Computed values

clean (100)-oriented TiN surface, N atom (in C2H6N; bonded to 2 C, and to Ti of the surface) of the adsorbed product of the step SiMe3(NMe2) → SiMe3* + NMe2*, 0.86 nm⁻² coverage | PBEsol ΔSCF on r2SCAN+rVV10 geometries (remark: its lab check passed, but had no case like this; the product may have lower forms; the hole is probably overscreened in this small cell) | N 1s BE (vs. E_F, one-point calibration to experiment): 398.05 eV | XPS chemical shift of N 1s from the substrate component: 0.62 eV
clean NiSi(010) slab (Miller indices referred to the Pnma cell with b shortest), Cl atom (bonded to Si of the surface) of reacted PCl3 (split into Cl2P (on Ni and Si) and Cl (on Si)), 0.89 nm⁻² coverage | RPBE ΔSCF on r2SCAN+rVV10 geometries (remark: its lab check passed, but had no case like this; the thin slab distorts; the surface is metastable, as it has a lower form; other products may be lower) | Cl 2p3/2 BE (vs. E_F, one-point calibration to experiment): 198.65 eV
CsCl-type AlRu, Sn(Al) defect | r²SCAN (remark: not checked against measurements) | V_rel: 6.6 Å³ | strain derivative of the formation energy under tensile biaxial strain in the (001) plane: -97 meV/% | formation energy change per unit tensile strain under [100] uniaxial stress: -33 meV/%
Cl atom loss from gaseous ZrFCl3 to form ZrFCl2 | B2GP-PLYP-D3(BJ)//ωB97X-D3(BJ) (remark: not checked against measurements) | bond dissociation energy at 0 K: 4.97 eV
IrAl (Pm-3m), free-standing 1.91 nm thick (110) film, 9 atomic layers, 300 K, current along [001] | PBEsol + non-self-consistent spin-orbit coupling on rescaled r2SCAN geometries (remark: not checked against measurements) | ballistic conductance per unit width: 11.8 G₀/nm | conductance per unit cross-section in the ballistic limit: 0.480 ×10¹⁵ S/m² | ballistic G/A as a fraction of the bulk value: 1.47 | conductivity relative to bulk at the same constant relaxation time: 1.23
(benzene)(1,3-cyclohexadiene)ruthenium adsorbed on bare Mo(110), adsorbed without dissociation, 0.89/nm² | r2SCAN+rVV10 (remark: partly dissociated, with a bond stretched by over 18%) | slab deformation energy: 0.57 eV | deformation energy of the adsorbate: 7.35 eV | interaction energy of the strained adsorbate and surface in the distortion/interaction analysis: -11.66 eV | nonlocal vdW term of the adsorption energy: -1.25 eV
oxygen vacancy (V_O) in the vicinity of the SiO2/Si(110) interface, a-SiO2 side, 3.5 Å from interface 1, site with 2 Si nearest neighbors | HSE (remark: one site in one model; one charge is only metastable; not converged with the cell's size; this method missed its lab check) | vertical trap level E_T − E_V(Si) for charge +2 → +1: 1.49 eV | Franck-Condon shift in the final state of the +2 → +1 charge transition: 2.12 eV | mass-weighted displacement ΔQ between charge states +2 and +1: 3.4 amu^½ Å
a-InGaZnO (In:Ga:Zn = 3:2:1), In atom (bonded to 5 O; 2.89 Å from the defect) at an O vacancy (charge 0; the missing O was bonded to 3 In and 1 Ga; nearest metals Ga at 1.4 Å, In at 1.8 Å, In at 2.3 Å, In at 2.9 Å and Ga at 3.7 Å) | r²SCAN (remark: not checked against measurements; a learned potential made the glass; the structure isn't a minimum in HSE06; with the core hole its sign may differ) | initial-state chemical shift of the In 1s binding energy from its mean in the defect-free film: 0.38 eV | initial-state In 1s core-level binding energy shift relative to the same atom in the defect-free structure: 0.04 eV